Simulation summary

At the r²SCAN level, Ge replacing Si near the interface of a SiO$_2$ overlayer on Si$_3$N$_4$ (0.9 Å into the amorphous SiO2 from interface 2, at a site bonded to 1 N + 3 O) (remark: one site in one model; a metastable level in HSE06; the same calculation in HSE06 missed its lab check) shows an E(0/-1) − E$_V$, with E$_V$ of amorphous Si$_3$N$_4$ of 2.51 eV and an E(-1/-2) − E$_V$, with E$_V$ of amorphous Si$_3$N$_4$ of 2.47 eV.